Computed values

rhombohedral FePdSi4 (iron palladium silicide) [R-3m, #166], point defect V_Si^{×} (7-fold site), 24-atom cell / WC / density of states within about 0.4 eV of the Fermi energy 0.465 states/eV per atom
rhombohedral Hf2Zr2C3N [R-3m, #166], point defect Bi_Hf, 1 in 8 / TPSS / density of states within about 0.4 eV of the Fermi energy 0.138 states/eV per atom
Sn6C5Ge [P3m1], Ga substituting for Sn (site 3 of 6), 16.7% Ga / LDA / density of states within about 0.4 eV of the Fermi energy 0.101 states/eV per atom
rhombohedral Al4Zr2C5 (aluminum zirconium carbide) [R-3m, #166], point defect Sn_Al (site 2 of 2), 25% Sn / r²SCAN / density of states within about 0.4 eV of the Fermi energy 0.102 states/eV per atom
tetragonal Sn3Ge (tin germanide) [P-4m2, #115], point defect Sn_Ge^{×}, under -1.6% of biaxial strain in the (001) plane, 32-atom cell / PBEsol / density of states within about 0.4 eV of the Fermi energy 0.093 states/eV per atom
hexagonal ZrMoN2 (zirconium molybdenum nitride) [P-6m2, #187], point defect V_N^{×}, 36-atom cell / PBEsol / density of states within about 0.4 eV of the Fermi energy 0.319 states/eV per atom
trigonal Ag5Pb2O6 (silver lead oxide) [P-31m, #162], point defect H_i^{×}, 26-atom cell / SCAN / density of states within about 0.4 eV of the Fermi energy 0.142 states/eV per atom
trigonal In2NAs [P3m1, #156] / PBE+D3 / density of states within about 0.4 eV of the Fermi energy 0.179 states/eV per atom
hexagonal ReB2, point defect P_B, 1 in 16 / r²SCAN / density of states within about 0.4 eV of the Fermi energy 0.162 states/eV per atom
cubic intermetallic La4MgZn3 [Im-3m, #229] / PBE / density of states within about 0.4 eV of the Fermi energy 1.006 states/eV per atom / polycrystalline shear modulus in the Voigt-Reuss-Hill approximation 23.36 GPa / Young's modulus (Voigt–Reuss–Hill average) 59.20 GPa / ω_max(Γ) of the simulation cell 219.3 cm^-1 / enthalpy of mixing ΔH_mix from the Pm-3m end members LaZn and LaMg 21.14 meV atom⁻¹ / ν (Hill average) 0.267
cubic intermetallic WAl12 [Im-3, #204] / PBEsol / density of states within about 0.4 eV of the Fermi energy 0.337 states/eV per atom
CoPtSi4 [R-3m], Fe substituting for Co, 1 in 4 / optB88-vdW / density of states within about 0.4 eV of the Fermi energy 0.265 states/eV per atom